First-principles data

| Crystal | Space group | System | Theory | Energy of substitution [eV] |
|---|---|---|---|---|
| MnCoPtZn | F-43m | Ni substituting for Co, 1 in 8 | r2SCAN | -0.54 |